Simulation summary

At the MACE-MPA-0 (machine-learned potential) level, HfGaAl [P4/nmm] shows an E_form of -0.41 eV atom⁻¹. At the GGA-PBEsol level, Hg2SeS [Cm] shows an E_form of -0.20 eV atom⁻¹. According to SCAN, K2ScSbTe4 [P2/m] (remark: doubtful: it includes the strain energy of another functional's geometry) has an E_form of -1.00 eV atom⁻¹. At the HSE level, InAl3Sb4 [R3m] shows an E_form of -0.26 eV atom⁻¹. At the MS2 level, an ultrathin sheet of Ga2TeSe [P3m1] (1L) (remark: doubtful: it includes the strain energy of another functional's geometry) shows an E_form of -0.43 eV atom⁻¹. According to rVV10, Zr2Sn3Se10 [C2/m] has an E_form of -0.69 eV atom⁻¹. According to DFT-LDA, vacancy-ordered double perovskite cesium hexabromostannate(IV) (remark: doubtful: it includes the strain energy of another functional's geometry) has an E_form of -1.59 eV atom⁻¹. At the GGA-PBEsol level, LaPdNiGe2 [P4/nmm] shows an E_form of -0.84 eV atom⁻¹. According to BEEF-vdW, HfZrTa2W4C8 [P-1] (remark: doubtful: it includes the strain energy of another functional's geometry) has an E_form of -0.35 eV atom⁻¹. At the DFT-LDA level, SiO2 (silicon(IV) oxide) [P212121] (remark: doubtful: it includes the strain energy of another functional's geometry) shows an E_form of -3.03 eV atom⁻¹. In the lab, SiO2 (α-quartz, P3121) shows a formation enthalpy of -911 kJ/mol (298 K). At the PET-OMAD-S+D3(BJ) (machine-learned potential) level, In7GaSe5S3 [P3m1] shows an E_form of -0.48 eV atom⁻¹. According to r²SCAN, Zn2Si2PSbAs2 [C2] (remark: doubtful: it includes the strain energy of another functional's geometry) has an E_form of -0.23 eV atom⁻¹.